Computed values

Calculations on hexagonal CdTe with GGA-PBEsol yield a bulk modulus of 42 GPa. As measured, CdTe (F-43m) has a bulk modulus of 43.7 GPa.